HfSiO4 (I41/amd), vacancy of Si, charge -3, spin 1/2, about Cs symmetry, nucleus: O with 2 Hf at 2.05 to 2.13 Å and 1 O at 2.22 Å, with the most spin / HSE06 hybrid DFT (remark: this charge is never the stable one) / ¹⁷O Fermi contact term: -69.2 MHz / b(¹⁷O) in A∥ = a + 2b: -130 MHz / ¹⁷O C_Q: -14.6 MHz / asymmetry parameter of the electric-field-gradient (EFG) tensor: 0.27 / ∫(ρ↑ − ρ↓) dV over the atom's Voronoi cell: 0.868 electrons / atomic s spin population ρ_s (PAW sphere): 0.015 electrons
beta-silicon nitride, O–C defect pair (O_i–C_N), charge +2, spin 1/2, on the N site with 3 Si at a mean 1.73 Å, about C1 symmetry, nucleus: O with 1 C at 1.38 Å and 2 Si at 1.78 to 1.81 Å, part of the defect, 1.38 Å from the atom with the most spin / HSE06 hybrid DFT / ¹⁷O Fermi contact term: -6.13 MHz / b(¹⁷O) in A∥ = a + 2b: -9.41 MHz / ¹⁷O C_Q: 9.31 MHz / asymmetry parameter of the electric-field-gradient (EFG) tensor: 0.38 / ∫(ρ↑ − ρ↓) dV over the atom's Voronoi cell: 0.049 electrons / atomic s spin population ρ_s (PAW sphere): 0.001 electrons
rutile GeO2 (P42/mnm), vacancy of Ge next to a vacancy of O, charge -1, spin 1/2, about Cs symmetry, nucleus: O with 3 Ge at 1.87 to 1.92 Å, 2.65 Å from the atom with the most spin, mean of 2 alike / r2SCAN on HSE06 geometries (remark: in a test radical the isotropic part was over 25% off the all-electron value) / ¹⁷O Fermi contact term: -3.61 MHz / b(¹⁷O) in A∥ = a + 2b: -4.59 MHz
ordered Hf0.5Zr0.5O2 (Pc), C incorporated on the O sublattice (C_O), polar orthorhombic phase, Hf and Zr in alternate (001) planes, charge +1, spin 1/2, on the O site with 2 Hf and 2 Zr at a mean 2.19 Å, about C1 symmetry, nucleus: O with 2 Zr at 2.04 to 2.27 Å and 1 Hf at 2.08 Å, 2.57 Å from the atom with the most spin / PBEsol on HSE06 geometries (remark: this charge is never the stable one) / ¹⁷O Fermi contact term: -15.4 MHz / b(¹⁷O) in A∥ = a + 2b: -6.36 MHz / ¹⁷O C_Q: 1.48 MHz / ∫(ρ↑ − ρ↓) dV over the atom's Voronoi cell: 0.044 electrons